First-principles data

With PBEsol, we obtain for a hydrogen-on-oxygen substitution (H_O) (site 3 of 4) in CaAl₂O₄ in P2₁/m, No. 11 (12.5% H) a total spin moment per cell of 1 μ_B and a largest single-site spin moment (m_max) of 0.141 μ_B.
Calculations on an indium-on-iron substitution (In_Fe) in epsilon-FeSi (1 in 16) with r2SCAN (remark: doubtful: the moment doesn't fit the electron count, so bands are partly filled on this k-mesh) yield a total spin moment per cell of 11.45 μ_B and a largest single-site spin moment (m_max) of 1.568 μ_B.
With r2SCAN, we obtain for a sodium-on-lutetium substitution (Na_Lu) in M'-type LuTaO₄ (1 in 4) a total spin moment per cell of 2 μ_B and a largest single-site spin moment (m_max) of 0.429 μ_B.
Calculations on a neutral indium vacancy defect (Vac_In) (site 1 of 3) in In₃Ga₄AlN₈ in P3m1, No. 156 (48-atom cell) with r2SCAN50 yield a total spin moment per cell of 3 μ_B and a largest single-site spin moment (m_max) of 0.681 μ_B.
With TASK, we obtain for a neutral arsenic vacancy defect (Vac_As) (site 1 of 2) in Ga₆PAs₅ in P31m, No. 157 (36-atom cell) (remark: doubtful) a total spin moment per cell of 0.250 μ_B and a largest single-site spin moment (m_max) of 0.054 μ_B.
With mBJ, we obtain for a neutral tantalum-on-sodium antisite defect (Ta_Na) (4-fold site) in NaTaO₃ in Cmcm, No. 63 (40-atom cell) (remark: doubtful: the moment doesn't fit the electron count, so bands are partly filled on this k-mesh) a total spin moment per cell of 1.778 μ_B and a largest single-site spin moment (m_max) of 1.506 μ_B.
With r2SCAN+rVV10, we obtain for a chlorine-on-selenium substitution (Cl_Se) in MnSe in P4/nmm, No. 129 (1 in 16) (remark: doubtful) a total spin moment per cell of 0.000 μ_B and a largest single-site spin moment (m_max) of 4.210 μ_B.
With r2SCAN+rVV10, we obtain for an antimony-on-silicon substitution (Sb_Si) in Fe-langasite Sr₃Fe₃Si₂NbO₁₄ (1 in 6) (remark: not the ground state) a total spin moment per cell of 44 μ_B and a largest single-site spin moment (m_max) of 3.872 μ_B.
With PBEsol+D3, we obtain for a neutral interstitial copper atom (Cuᵢ) in TlGeSbBr₆ in P312, No. 149 (27-atom cell) (remark: doubtful: the moment doesn't fit the electron count, so bands are partly filled on this k-mesh) a total spin moment per cell of 0.739 μ_B and a largest single-site spin moment (m_max) of 0.061 μ_B.
Calculations on an indium-on-cadmium substitution (In_Cd) in Rb₂CaCdF₆ in Fm-3m, No. 225 (1 in 4) with r2SCAN yield a total spin moment per cell of 1 μ_B and a largest single-site spin moment (m_max) of 0.270 μ_B.
With r2SCAN, we obtain for a chlorine-on-oxygen substitution (Cl_O) (next to 2 Sc) in La₃ScO₆ in Amm2, No. 38 (1 in 18) a total spin moment per cell of 1 μ_B and a largest single-site spin moment (m_max) of 0.115 μ_B.
Calculations on a neutral Ti vacancy in a sheet of ZrTi2Sn2Se10 (30-atom cell) with BEEF-vdW (remark: doubtful) yield a total spin moment per cell of 1.993 μ_B.
With r2SCAN+rVV10, we obtain for a cadmium-on-lithium substitution (Cd_Li) in LiHFeAsO₅ in P-1, No. 2 (1 in 4) (remark: not the ground state) a total spin moment per cell of 19 μ_B and a largest single-site spin moment (m_max) of 4.006 μ_B.
Calculations on Pt substituting for In in CdIn2O4 in I41/amd (1 in 8) with r2SCAN+D3(BJ)-ATM (remark: doubtful) yield a total spin moment per cell of 0.222 μ_B and a largest single-site spin moment (m_max) of 0.093 μ_B.
With WC, we obtain for a neutral strontium vacancy defect (Vac_Sr) (site 1 of 2) in Sr₂LaInTe₄ in P2/m, No. 10 (32-atom cell) (remark: doubtful: the moment doesn't fit the electron count, so bands are partly filled on this k-mesh) a total spin moment per cell of 0.697 μ_B and a largest single-site spin moment (m_max) of 0.098 μ_B.
With r2SCAN+D3(BJ), we obtain for a neutral gallium vacancy defect (Vac_Ga) in GaAlSeS in P-3m1, No. 164 (32-atom cell) (remark: doubtful: the moment doesn't fit the electron count, so bands are partly filled on this k-mesh) a total spin moment per cell of 0.778 μ_B and a largest single-site spin moment (m_max) of 0.158 μ_B.
Calculations on a neutral niobium vacancy defect (Vac_Nb) in ScSi₂NbO₈ in I-4, No. 82 (48-atom cell) with PBEsol yield a total spin moment per cell of 5 μ_B and a largest single-site spin moment (m_max) of 0.733 μ_B.
Calculations on a neutral germanium vacancy defect (Vac_Ge) (site 2 of 3) in SiGe in P-6m2, No. 187 (36-atom cell) with optB88-vdW (remark: doubtful: the moment doesn't fit the electron count, so bands are partly filled on this k-mesh) yield a total spin moment per cell of 0.749 μ_B and a largest single-site spin moment (m_max) of 0.134 μ_B.
Calculations on a vanadium-on-manganese substitution in YMn₂O₆ in P-31m, No. 162 (1 in 6) with HSE06 yield a total spin moment per cell of 13 μ_B and a largest single-site spin moment (m_max) of 2.686 μ_B.
With HSE06, we obtain for a sulfur-on-arsenic substitution (S_As) (site 1 of 2) in Ga₃NPAs in P3m1, No. 156 (1 in 8) (remark: doubtful) a total spin moment per cell of 0.000 μ_B and a largest single-site spin moment (m_max) of 0.000 μ_B.
With r2SCAN+D3(BJ), we obtain for Ti substituting for In (site 2 of 2) in monoclinic InVO4 in C2/m (1 in 4) a total spin moment per cell of 1 μ_B and a largest single-site spin moment (m_max) of 0.405 μ_B.
With optB86b-vdW, we obtain for a bismuth-on-selenium substitution (Bi_Se) (site 3 of 3) in WMoSSe₃ in P2/m, No. 10 (1 in 12) (remark: doubtful: the moment doesn't fit the electron count, so bands are partly filled on this k-mesh) a total spin moment per cell of 0.751 μ_B and a largest single-site spin moment (m_max) of 0.138 μ_B.
With PBEsol, we obtain for a nickel-on-aluminum substitution (Ni_Al) (6-fold site) in andalusite (Al₂SiO₅) (1 in 8) a total spin moment per cell of 1 μ_B and a largest single-site spin moment (m_max) of 0.769 μ_B.
Calculations on a cadmium-on-palladium substitution (Cd_Pd) (site 3 of 5) in MnPd₁₄Au in P4/mmm, No. 123 (1 in 28) with PBEsol (remark: doubtful) yield a total spin moment per cell of 10.02 μ_B.